Simulation summary

At the optB86b-vdW on r²SCAN geometries level, vacancy-assisted W migration in VN (P-6m2) (on the V sublattice, in a pair with one V vacancy) (remark: not checked against measurements; activation energies built on it missed their lab check) shows an energy barrier for migration parallel to [001] of 3.58 eV, an upper bound on the 3D migration barrier of 4.04 eV and a highest saddle-point energy for solute jumps, relative to the most stable solute–vacancy pair of 3.58 eV. At the DD-r²SCAN level, a Zn antisite on the Ga site paired with a H interstitial in InGaZnO4 (P2/m) (ordered cation arrangement, most stable geometry at each charge q) (remark: not checked against measurements) shows a lowest principal value of the force dipole tensor at defect charge q = 0 (positive when it dilates the crystal) of 5.7 eV, a middle principal value of the elastic dipole tensor Pij at q = 0 (positive = expands the crystal) of 6.3 eV and a maximum eigenvalue of the elastic dipole tensor Pij for q = 0 (positive = expansive) of 9.4 eV.